Compound, Space group, Functional, Result
BrINbSe2, "P-1, triclinic", r2SCAN+rVV10, field gradient Vzz (Nb) 7.39 ×10²¹ V/m²; field gradient's asymmetry (Nb) 0.35; quadrupole coupling size (Nb) 57.2 MHz; highest NQR line (Nb) 9.44 MHz; field gradient Vzz (I) -39.5 ×10²¹ V/m²; field gradient's asymmetry (I) 0.78
AlCsHg2S4, "I222, orthorhombic", r2SCAN+rVV10, field gradient Vzz (Cs) 6.06 ×10²¹ V/m²; field gradient's asymmetry (Cs) 0.09; quadrupole coupling size (Cs) 0.503 MHz; highest NQR line (Cs) 0.108 MHz; field gradient Vzz (Al) -0.23 ×10²¹ V/m²; field gradient's asymmetry (Al) 0.65
HfInO6Ta, "P-31c, trigonal", r2SCAN meta-GGA, field gradient Vzz (O) 4.84 ×10²¹ V/m²; field gradient's asymmetry (O) 0.41; quadrupole coupling size (O) 3.00 MHz; highest NQR line (O) 0.872 MHz
NbW3Te6Se2, Pmm2, r2SCAN+rVV10, field gradient Vzz (Nb) -6.83 ×10²¹ V/m²; field gradient's asymmetry (Nb) 0.87; quadrupole coupling size (Nb) 52.8 MHz; highest NQR line (Nb) 8.24 MHz; field gradient Vzz (Se) -10.5 ×10²¹ V/m²; field gradient's asymmetry (Se) 0.44
C2H10N2O8P2Zn2, "C2/c, monoclinic", r2SCAN+rVV10, field gradient Vzz (N) 2.33 ×10²¹ V/m²; field gradient's asymmetry (N) 0.57; quadrupole coupling size (N) 1.15 MHz; highest NQR line (N) 1.03 MHz; field gradient Vzz (Zn) 2.62 ×10²¹ V/m²; field gradient's asymmetry (Zn) 0.68
CSeTi2, "R3m, rhombohedral", r2SCAN meta-GGA, field gradient Vzz (C) 0.27 ×10²¹ V/m²; field gradient's asymmetry (C) 0.00; field gradient Vzz (Se) 5.67 ×10²¹ V/m²; field gradient's asymmetry (Se) 0.00
La3Sc2Mg3, Immm, r2SCAN meta-GGA, field gradient Vzz (Sc) 1.26 ×10²¹ V/m²; field gradient's asymmetry (Sc) 0.36; quadrupole coupling size (Sc) 6.68 MHz; highest NQR line (Sc) 1.41 MHz
BaMnMoO6, "P312, trigonal", r2SCAN+U, field gradient Vzz (Ba) -9.27 ×10²¹ V/m²; field gradient's asymmetry (Ba) 0.00; quadrupole coupling size (Ba) 52.9 MHz; highest NQR line (Ba) 26.5 MHz; field gradient Vzz (Mn) -0.089 ×10²¹ V/m²; field gradient's asymmetry (Mn) 0.00
AgPdPt6, "Amm2, orthorhombic", r2SCAN meta-GGA, field gradient Vzz (Pd) -3.39 ×10²¹ V/m²; field gradient's asymmetry (Pd) 0.87; quadrupole coupling size (Pd) 54.1 MHz; highest NQR line (Pd) 14.6 MHz; field gradient Vzz (Ag) 2.65 ×10²¹ V/m²; field gradient's asymmetry (Ag) 0.04
Fe3RhTa2, "P6_3/mmc, hexagonal", r2SCAN meta-GGA, field gradient Vzz (Ta) 4.77 ×10²¹ V/m²; field gradient's asymmetry (Ta) 0.00; quadrupole coupling size (Ta) 366 MHz; highest NQR line (Ta) 78.4 MHz; field gradient Vzz (Fe) 3.13 ×10²¹ V/m²; field gradient's asymmetry (Fe) 0.93
C2Hf4SbZn, "P-6m2, hexagonal", r2SCAN meta-GGA, field gradient Vzz (Sb) -21.9 ×10²¹ V/m²; field gradient's asymmetry (Sb) 0.00; quadrupole coupling size (Sb) 288 MHz; highest NQR line (Sb) 86.4 MHz
RbHgInBr4, C2/m, r2SCAN+rVV10, field gradient Vzz (Rb) -1.63 ×10²¹ V/m²; field gradient's asymmetry (Rb) 0.90; quadrupole coupling size (Rb) 5.27 MHz; highest NQR line (Rb) 2.97 MHz; field gradient Vzz (In) 2.51 ×10²¹ V/m²; field gradient's asymmetry (In) 0.76